Q: What does optB88-vdW//r2SCAN+rVV10 give for dichlorodimethylsilane adsorbed on model SiOCH: methylated a-SiO2, 2.8 Si-CH3 nm⁻², 1.4 OH nm⁻² (1.45 nm² cell) (remark: not checked against measurements; one patch of a glass that a learned potential made; the slab may have a lower form)?
A: The adsorption energy of the intact molecule, negative when bound is -0.77 eV.